{"compound": "Br2Cd", "space_group": "R-3m, #166", "system": "nanosheet, layer count 1", "method": "rVV10", "hole mass (harmonic mean over directions) [m_e]": 0.892}
{"compound": "Rb4Li4SeSTe2", "space_group": "I4mm", "method": "LDA", "hole mass (harmonic mean over directions) [m_e]": 0.784, "shear modulus (Hill average) [GPa]": 15.43, "Young's modulus (Hill average) [GPa]": 38.72, "highest zone-centre vibration of the computed cell [cm⁻¹]": 398.3, "Poisson's ratio (Hill average)": 0.255, "longitudinal speed of sound in a polycrystal [km/s]": 3.498}
{"compound": "Cl4Sc4Se3Te", "space_group": "Fmm2, #42", "method": "SG4", "remark": "doubtful", "hole mass (harmonic mean over directions) [m_e]": 0.458}
{"compound": "Al2GeMgN4", "space_group": "I-42m, #121", "method": "LDA", "remark": "doubtful", "hole mass (harmonic mean over directions) [m_e]": 0.714}
{"compound": "CsRbTe3", "space_group": "Cmc2_1, #36", "method": "r2SCAN", "hole mass (harmonic mean over directions) [m_e]": 1.256}
{"compound": "Au2CsRbSSe", "space_group": "Pm, #6", "method": "r2SCAN", "remark": "doubtful: two programs disagree under PBEsol", "hole mass (harmonic mean over directions) [m_e]": 0.393}
{"compound": "AlAs3Ga2", "space_group": "Cc, #9", "method": "LDA", "hole mass (harmonic mean over directions) [m_e]": 0.134}
{"compound": "RbNa2Au3Bi2", "space_group": "R-3m", "method": "r2SCAN", "hole mass (harmonic mean over directions) [m_e]": 0.090}
{"compound": "CsN4NbRbV", "space_group": "F-43m, #216", "method": "BEEF-vdW", "remark": "doubtful", "hole mass (harmonic mean over directions) [m_e]": 0.396}
{"compound": "ILi2O6Y", "space_group": "R-3, #148", "method": "PBEsol", "remark": "doubtful", "hole mass (harmonic mean over directions) [m_e]": 2.611}
{"compound": "Al2Ga2Mn3O12Y", "space_group": "C2/m, #12", "method": "r2SCAN+rVV10", "remark": "not the ground state; doubtful", "hole mass (harmonic mean over directions) [m_e]": 3.586}
{"compound": "GeSe", "space_group": "R-3m", "system": "sheet, 1 layer", "method": "WC", "hole mass (harmonic mean over directions) [m_e]": 1.708}
{"compound": "InScTe3", "space_group": "Cmc2_1, #36", "system": "nanosheet, layer count 1", "method": "LDA", "hole mass (harmonic mean over directions) [m_e]": 0.215}
{"compound": "Cl2H4MnOS", "space_group": "C2, #5", "method": "r2SCAN+D3(BJ)", "remark": "doubtful", "hole mass (harmonic mean over directions) [m_e]": 1.528}
{"compound": "La2NaSSe3Tl", "space_group": "Pm, #6", "method": "r2SCAN", "hole mass (harmonic mean over directions) [m_e]": 0.406, "energy of mixing from NaLa2TlSe4 and NaLa2TlS4 in the P2/m structure [meV/atom]": -1.790}
{"compound": "BaH4S2Sr3", "space_group": "Cm, #8", "method": "r2SCAN", "hole mass (harmonic mean over directions) [m_e]": 0.622, "shear modulus (Hill average) [GPa]": 26.23, "Young's modulus (Hill average) [GPa]": 64.82, "energy of mixing from Ba2SH2 and Sr2SH2 in the P-3m1 structure [meV/atom]": 10.69, "Poisson's ratio (Hill average)": 0.236, "longitudinal speed of sound in a polycrystal [km/s]": 4.669}
{"compound": "Br6CsPbTl", "space_group": "P312, #149", "method": "PBEsol+D3(BJ)", "remark": "doubtful", "hole mass (harmonic mean over directions) [m_e]": 6.809}
{"compound": "BiCs2K2SbZn", "space_group": "R3m, #160", "method": "PBEsol", "hole mass (harmonic mean over directions) [m_e]": 1.266, "shear modulus (Hill average) [GPa]": 5.74, "Young's modulus (Hill average) [GPa]": 14.69, "highest zone-centre vibration of the computed cell [cm⁻¹]": 263.2, "energy of mixing from Cs2K2ZnSb2 and Cs2K2ZnBi2 in the R-3m structure [meV/atom]": 0.740, "Poisson's ratio (Hill average)": 0.279}
{"compound": "TaSe2H", "space_group": "R3m", "method": "r2SCAN+D3(BJ)", "hole mass (harmonic mean over directions) [m_e]": 0.957}
{"compound": "Bi2HfO6Sr", "space_group": "R3, #146", "method": "r2SCAN", "hole mass (harmonic mean over directions) [m_e]": 3.067}
{"compound": "AsIn3P2", "space_group": "Cc, #9", "method": "r2SCAN", "hole mass (harmonic mean over directions) [m_e]": 0.122}
{"compound": "MgO6Sn4Zn", "space_group": "Cm, #8", "system": "nanosheet, 2-layer stack", "method": "rVV10", "hole mass (harmonic mean over directions) [m_e]": 2.628}
{"compound": "Al3As2GaIn2P4", "space_group": "C2, #5", "method": "PBEsol", "hole mass (harmonic mean over directions) [m_e]": 0.222, "shear modulus (Hill average) [GPa]": 38.54, "Young's modulus (Hill average) [GPa]": 98.65, "highest zone-centre vibration of the computed cell [cm⁻¹]": 408.2, "energy of mixing from InAl2P2As and InGa2P2As in the Imm2 structure [meV/atom]": 3.678, "Poisson's ratio (Hill average)": 0.280}
{"compound": "Sc2VAsO8", "space_group": "I-4m2", "method": "TASK", "hole mass (harmonic mean over directions) [m_e]": 3.955}
{"compound": "CsRbLiSb", "space_group": "P21/m", "method": "rMGGAC", "remark": "doubtful", "hole mass (harmonic mean over directions) [m_e]": 2.749}
{"compound": "Al3Ge2Mn3Si", "space_group": "Fmm2, #42", "method": "r2SCAN", "remark": "doubtful", "hole mass (harmonic mean over directions) [m_e]": 1.027}
{"compound": "GeN8Sn3Zn4", "space_group": "P1, #1", "method": "r2SCAN", "hole mass (harmonic mean over directions) [m_e]": 0.309, "energy of mixing from ZnGeN2 and ZnSnN2 in the Pna21 structure [meV/atom]": 9.860}
{"compound": "GeMg2O8Sn2", "space_group": "C2/m, #12", "method": "r2SCAN+rVV10", "hole mass (harmonic mean over directions) [m_e]": 2.791}
{"compound": "In2Ga2S5Se", "space_group": "C2", "method": "r2SCAN+SOC", "hole mass (harmonic mean over directions) [m_e]": 0.737}
{"compound": "SSeSn", "space_group": "P6_3mc, #186", "system": "nanosheet, layer count 1", "method": "rev-vdW-DF2", "hole mass (harmonic mean over directions) [m_e]": 0.350}
{"compound": "Bi3SbGe2O10", "space_group": "P1", "method": "r2SCAN", "remark": "doubtful", "hole mass (harmonic mean over directions) [m_e]": 4.440}
{"compound": "Ga2S2Te", "space_group": "Cc, #9", "method": "r2SCAN", "hole mass (harmonic mean over directions) [m_e]": 0.670}